DFT results

At the r2SCAN on HSE06 geometries level, Mg on Si's site next to P on Si's site in 4H-SiC (space group P63mc) (4H polytype, charge +1, spin 1, on the quasi-cubic site of Si and the quasi-cubic site of Si, about C1 symmetry, nucleus: Mg with 4 C at 2.08 to 2.15 Å, part of the defect, 2.15 Å from the atom with the most spin) shows a ²⁵Mg nuclear quadrupole coupling constant of -12.2 MHz and a net unpaired spin inside the atomic Voronoi polyhedron of 0.097 electrons.

At the DD-PBE0 on HSE06 geometries level, the Ti-Li pair (Ti$_{\mathrm{Mg}}$–Li$_{\mathrm{Mg}}$) in periclase (MgO) (charge 0, spin 1/2, about Cs symmetry, nucleus: Mg with 6 O at 2.07 to 2.13 Å, 2.96 Å from the atom with the most spin, mean of 2 alike) shows a ²⁵Mg nuclear quadrupole coupling constant of -1.30 MHz and a net unpaired spin inside the atomic Voronoi polyhedron of 0.002 electrons.

At the r2SCAN on HSE06 geometries level, the Mg-F pair (Mg$_{\mathrm{Al}}$–F$_{\mathrm{O}}$) in θ-Al$_2$O$_3$ (space group #12) (charge +1, spin 1/2, on the O site with 3 Al at a mean 1.83 Å and the Al site with 6 O at a mean 1.93 Å, about C1 symmetry, nucleus: Mg with 5 O at 1.93 to 2.10 Å and 1 F at 2.13 Å, part of the defect, 2.1 Å from the atom with the most spin) (remark: HSE06, which gave the structure, may spread the hole too far) shows a ²⁵Mg nuclear quadrupole coupling constant of -11.4 MHz and a net unpaired spin inside the atomic Voronoi polyhedron of -0.004 electrons.